We ran r2SCAN+rVV10 on the reaction Si-O + CH3OH → Si-OCH3 + H-O of one molecule with one Si-O bond in La₂Si₂O₇ in the amorphous state (at one 1.63 Å bond picked for a low transition state and for a low product, with the attacked Si bonded to 4 O, and the leaving O to 1 Si and 2 La at angles of 100° and 130° to the bond, in the product) (remark: a learned potential made the glass; other bonds change too) and found that its Bader charge of the attacked Si is 3.21 e, its Bader charge of the leaving O is -1.31 e, its Bader charge of the molecule's O is -1.38 e and its Bader charge of the transferred H is 0.61 e.
When the reaction Si-CH3 + H2S → Si-SH + CH4 of one molecule with one Si-CH3 bond in porous organosilicate glass (SiCOH) with two methyl groups to three Si (modelled as Si27C18O45H54) (at one 1.84 Å bond picked for a low transition state, with the attacked Si bonded to 3 O and 1 C, and the leaving C to 3 H and 1 Si at angles of 111°, 111° and 111° to the bond, in the product) is calculated with r2SCAN+rVV10 (remark: the glass is a bond-switching model), the Bader charge of the attacked Si is 3.14 e and the Bader charge of the molecule's S is -0.69 e.
We ran r2SCAN+rVV10 on the reaction Si-O + NH3 → Si-NH2 + H-O of one molecule with one Si-O bond in HfSiO₄ in the amorphous state (reactant geometry with the molecule by one typical bond, r(Si–O) = 1.62 Å, θ(Si–O–Si) = 133°, CN(attacked Si) = 4 O, CN(leaving O) = 2 Si) (remark: a learned potential made the glass; other bonds change too) and found that its Bader charge of the attacked Si is 3.25 e, its Bader charge of the leaving O is -1.63 e, its Bader charge of the molecule's N is -1.25 e and its Bader charge of the transferred H is 0.48 e.
When the reaction Si-OH + HBr → Si-Br + H2O of one molecule with one Si-OH bond in a-SiO₂ (1 OH per 6 Si, Si₃₆O₇₅H₆ supercell) (at one 1.62 Å bond picked for a low transition state, with the attacked Si bonded to 4 O, and the leaving O to 1 H and 1 Si at an angle of 124° to the bond, with the molecule beside it, before it reacts) is calculated with r2SCAN+rVV10 (remark: the glass is a bond-switching model), the Bader charge of the attacked Si is 3.26 e, the Bader charge of the leaving O is -1.46 e, the Bader charge of the molecule's Br is -0.10 e and the Bader charge of the transferred H is 0.15 e.
When the reaction Si-O + HBr → Si-Br + H-O of one molecule with one Si-O bond in amorphous SiO2 of ordinary density, built by bond switching (at one 1.6 Å bond picked as typical, with the attacked Si bonded to 4 O, and the leaving O to 2 Si at an angle of 155° to the bond, at the transition state) is calculated with r2SCAN+rVV10 (remark: the glass is a bond-switching model; the attacked bond doesn't fully break), the Bader charge of the attacked Si is 3.20 e, the Bader charge of the leaving O is -1.51 e, the Bader charge of the molecule's Br is -0.69 e and the Bader charge of the transferred H is 0.68 e.
When the reaction Si-O + CH3OH → Si-OCH3 + H-O of one molecule with one Si-O bond in amorphous organosilicate dielectric (SiCOH) containing one -CH3 group per silicon atom (simulated as Si₂₂C₂₂O₃₃H₆₆) (at the transition state for one 1.63 Å bond selected for low TS energy, attacked Si coordinated to 3 O and 1 C, leaving O to 2 Si at 132° to that bond) is calculated with r2SCAN+rVV10 (remark: the glass is a bond-switching model; the highest of 2 saddles), the Bader charge of the attacked Si is 3.15 e, the Bader charge of the leaving O is -1.55 e, the Bader charge of the molecule's O is -1.32 e and the Bader charge of the transferred H is 0.67 e.
When the reaction Si-H + HBr → Si-Br + H2 of one molecule with one Si-H bond in amorphous hydrogenated silicon-rich nitride (SiN:H) with 13 atomic percent hydrogen (simulation cell Si₅₂N₅₆H₁₆) (at one 1.5 Å bond picked for a low transition state and for a low product, with the attacked Si bonded to 1 H, 2 N and 1 Si, and the leaving H to 1 Si, with the molecule beside it, before it reacts) is calculated with r2SCAN+rVV10 (remark: the glass is a bond-switching model), the Bader charge of the attacked Si is 2.06 e, the Bader charge of the leaving H is -0.59 e, the Bader charge of the molecule's Br is -0.34 e and the Bader charge of the transferred H is 0.24 e.
We ran r2SCAN+rVV10 on the reaction Si-N + H2S → Si-SH + H-N of one molecule with one Si-N bond in amorphous SiOCN with 11% H (modelled as Si40O40N18C10H14) (at one 1.72 Å bond picked for a low transition state, with the attacked Si bonded to 1 O and 3 N, and the leaving N to 1 H and 2 Si at angles of 116° and 116° to the bond, with the molecule beside it, before it reacts) (remark: the glass is a bond-switching model) and found that its Bader charge of the attacked Si is 3.14 e, its Bader charge of the leaving N is -1.97 e, its Bader charge of the molecule's S is 0.01 e and its Bader charge of the transferred H is -0.01 e.
When the reaction Si-Si + HCl → Si-Cl + H-Si of one molecule with one Si-Si bond in hydrogenated amorphous silicon, with 10% H (modelled as H12Si108) (at one 2.33 Å bond picked for a low transition state, with the attacked Si bonded to 4 Si, and the leaving Si to 4 Si at angles of 89°, 111° and 134° to the bond, at the transition state) is calculated with r2SCAN+rVV10 (remark: a learned potential made the glass; other bonds change too), the Bader charge of the attacked Si is 0.28 e, the Bader charge of the leaving Si is 0.28 e, the Bader charge of the molecule's Cl is -0.64 e and the Bader charge of the transferred H is -0.60 e.
When the reaction Si-CH3 + H2S → Si-SH + CH4 of one molecule with one Si-CH3 bond in Si₃₀C₁₀O₅₅H₃₀ model of organosilicate glass (SiCOH) with a methyl-to-silicon ratio of 1:3 (initial state with the molecule beside one typical 1.84 Å bond, which joins the target Si (neighbors: 3 O, 1 C) to the leaving C (neighbors: 3 H, 1 Si, angles to this bond 110°, 111° and 111°)) is calculated with r2SCAN+rVV10 (remark: the glass is a bond-switching model), the Bader charge of the attacked Si is 3.16 e, the Bader charge of the leaving C is -0.79 e, the Bader charge of the molecule's S is 0.08 e and the Bader charge of the transferred H is -0.04 e.